Simulation summary

Ar at the Σ7 (321)[-111] symmetric tilt grain boundary in bcc Mo, solute coverage of one atom per 0.93 nm² by RPBE (remark: the same calculation in r2SCAN missed its lab check) → segregation energy from a substitutional site in bulk Mo (negative if bound) (most stable site) -2.01 eV